Computed values

ordered ZrGe0.5Si1.5N4 (space group Pm); LDA (remark: doubtful: it includes the strain energy of another functional's geometry); E_mix (ref. Ge3Si3N8 and Zr3Si3N8, both Pm) -6.795 meV/atom